First-principles data

Compound & Symmetry & System & Method & Remark & Result \\
\hline
PtTiSi$_{2}$ & P2$_{1}$/m & (010) facet, 7.4 Å thin film & DFT (PBE) & doubtful: it includes the strain energy of another functional's geometry & surface energy 1.6 J/m² \\
Pd$_{7}$Li & Fm$\bar{3}$m & Ga$_\text{Li}$ defect, on 1 of 4 sublattice sites & DFT (PBEsol) & doubtful & density of states within about 0.4 eV of the Fermi level 1.115 states/eV per atom \\
LaTaO$_{4}$ (lanthanum orthotantalate) & I$\bar{4}$m2 & (100) facet, 10.0 Å thin film & r2SCAN meta-GGA & - & electron affinity 2.9 eV \\
FeCo & P$\bar{6}$m2 & (11$\bar{2}$0) facet, 6.1 Å thin film & r2SCAN meta-GGA & doubtful & surface energy 3.7 J/m² \\
tetrataenite (FeNi) & - & (110) facet, 3.5 Å thin film & DFT (PBEsol) & - & density of states within about 0.2 eV of the Fermi level 1.032 states/eV per atom; spin polarisation near the Fermi level -63.15 %; largest spin moment on one atom 2.858 μB \\
NiAs-type CrTe & P63/mmc & (11-20) surface, 8.1 Å film & DFT (PBEsol) & - & work function 4.3 eV \\
Cd$_{2}$ZnMg$_{3}$Te$_{6}$ & Cm & (010) facet, 6.8 Å thin film & r2SCAN meta-GGA & - & electron affinity 3.3 eV \\
rosiaite (lead metaantimonate) & - & Sn$_\text{Sb}$ defect, on 1 of 12 sublattice sites & r2SCAN meta-GGA & - & lattice constant a 5.333 Å; lattice constant c 5.319 Å; mean distance from the doped site to its 6 nearest neighbours 2.067 Å; change in volume per atom -1.111 % \\